First-principles data

Calculations on SrCuIn2Sn (I4mm) with SevenNet-0 (machine-learned potential) yield a Hill shear modulus of 7.51 GPa, a Young's modulus (Voigt–Reuss–Hill average) of 21.27 GPa, a C11 of 55.92 GPa, a C12 of 31.60 GPa, a C13 of 37.21 GPa and a C33 of 52.01 GPa.
With DFT-r2SCAN, we obtain for the Co-Cu-Ag-Al compound Co4CuAgAl2 (Cmmm) ((001)-plane biaxial strain: +3%) (remark: doubtful: two programs disagree under PBEsol) a length of lattice vector b of 7.409 angstrom.
With DFT-r2SCAN, we obtain for BeCdZn2Te4 (beryllium cadmium zinc telluride) (P-4m2) a V/N of 28.6 A^3/atom.
Calculations on PbSn2SiO8 (Cmmm) with B1WC yield a calculated lowest direct band-gap energy E_dir of 1.679 eV.
With DFT-PBEsol, we obtain for Hf4CoP (I422) a lowest Γ-point phonon frequency excluding acoustic modes (imaginary reported as negative) of 26.47 cm-1.
With MACE-MPA-0+D3(BJ) (machine-learned potential), we obtain for CuV2O6 (P-1) (-1% uniaxial strain along [001]) (remark: without LO-TO splitting) a highest Γ-point phonon frequency of 839 cm-1.
Calculations on Hg3CdS2Te2 (Amm2) with PET-OMAD-S (machine-learned potential) yield a V/N of 29.6 A^3/atom.
With DFT-PBEsol, we obtain for NbW2C2 (niobium tungsten carbide) (R-3m) an incompressibility of 331 GPa.
With DFT-r2SCAN, we obtain for the W-Ru compound W5Ru3 (Pm) (using the W5Mo3 cell parameters) an electronic DOS in a window of about ±0.2 eV centered on the Fermi energy of 0.853 states/eV per atom.
With DFT-HSE06, we obtain for CsH2I (Pmmn) ((001)-plane biaxial strain: +2.4%) a calculated lowest direct band-gap energy E_dir of 5.509 eV.
Calculations on VReAs (vanadium rhenium arsenide) (P4/nmm) with optPBE-vdW yield a V/N of 16.2 A^3/atom.
Calculations on the Ba-Au-Ga compound Ba2Au3Ga (Pmm2) with DFT-r2SCAN yield a density of 9.177 g/cc, a mean nearest-neighbor separation of 2.915 angstrom, a unit-cell edge length a of 4.380 angstrom, a length of lattice vector b of 4.728 angstrom, a lattice parameter c of 8.173 angstrom and a ⟨dNN⟩ (Ba site, 12-fold coordination) of 3.502 angstrom.
With DFT-r2SCAN, we obtain for Hf2Mn2Al3 (P6/mmm) (remark: not the ground state) a V/N of 17.1 A^3/atom.
Calculations on La4SnSe3 (lanthanum tin selenide) (I4/mmm) (+0.8% uniaxial deformation along [100]) with DFT-PBEsol yield a V/N of 29.2 A^3/atom.
Calculations on AgNa2LaI6 (silver sodium lanthanum iodide) (R3) with HLE17 (remark: doubtful) yield a hole effective mass (harmonic mean over directions) of 3.425 m₀.
Calculations on ordered Sn0.1Si0.3Ge0.6 (Cm) (under 8 GPa) with DFT-PBEsol yield a V/N of 20.9 A^3/atom.
With DFT-r2SCAN, we obtain for AgHgAlTe3 (silver mercury aluminum telluride) (Cm) (remark: doubtful) a hole effective mass (harmonic mean over directions) of 0.179 m₀.
With vdW-DF-cx, we obtain for Co3InN (cobalt indium nitride) (Pm-3m) (remark: doubtful: it includes the strain energy of another functional's geometry) a formation enthalpy of -0.18 eV/atom.
Calculations on RbScO2 (P63/mmc) (+2% uniaxial strain along [1-100], other dimensions held) with DFT-r2SCAN yield a calculated energy band gap of 3.96 eV.
With DFT (LDA), we obtain for Mn3Si2Al (Cmmm) (using the Mn3Ga2Al cell parameters) a calculated energy band gap of 0.00 eV.
Calculations on InSbS (C2/m) with AFQMC yield a cohesive energy of 3.247 eV/atom.
With PBE0, we obtain for In2S2Te (I41md) a calculated lowest direct band-gap energy E_dir of 3.171 eV.
Calculations on Sb2Se2Te (R-3m) with r²SCAN+rVV10 yield a unit-cell edge length a of 4.119 angstrom, a lattice parameter c of 29.46 angstrom, a density of 6.088 g/cc and a mean nearest-neighbor separation of 2.877 angstrom. In experiments on it, a = 4.105 Å (tetradymite type).
Calculations on ordered ZnS0.5Te0.5 (R3m) with DFT-PBEsol (remark: without LO-TO splitting) yield a highest Γ-point phonon frequency of 323 cm-1.